[r²SCAN ΔSCF on r²SCAN+rVV10 geometries] amorphous HfO2 with 6.7 F per nm², surface Hf atom (bonded to 3 O and 3 F, and to S of the adsorbate; 2.7 Å below the adsorbate-free surface's top heavy atom) beside intact adsorbed H2S, coverage 0.84 per nm² (remark: its lab check passed, but had no case like this; one small patch, and a learned potential made the glass; the surface is metastable, as it has a lower form; less sure for a transition metal in a compound): core-level Hf 4f7/2 binding-energy shift (relative to the substrate's own line) = 0.68 eV, initial-state part of the Hf 4f7/2 shift (relative to the substrate's own line) = 0.55 eV, final-state (screening) part of the Hf 4f7/2 shift (relative to the substrate's own line) = 0.13 eV